Calculated properties

formula  space group  method  calculated band gap [eV]
CuCdGaS3 (copper cadmium gallium sulfide)  Cm  HSEsol  1.54
MgGa12  Im-3  HSE06 hybrid DFT  0.00